{"formula": "aminated monoclinic HfO2(001) with 3.8 × 10¹⁴ cm⁻² bridging NH2 and 3.8 × 10¹⁴ cm⁻² bridging OH", "case": "MoO2Cl2 adsorbed, 1.06 nm² cell, gas at 10 Pa", "xc": "transition-state theory on optB88-vdW//r2SCAN+rVV10", "remark": "not checked against measurements; the slab has a lower form", "log10 of the equilibrium fractional coverage of the molecular (non-dissociated) precursor state at 250 °C, ignoring its reactions": 0.0}